{"compound": "ordered Mg0.75Hg0.25S", "space_group": "P-43m, no. 215", "method": "r2SCAN", "static εr": 8.5}
{"compound": "Mg4GeS5", "space_group": "I4", "method": "PBEsol", "static εr": 60.8}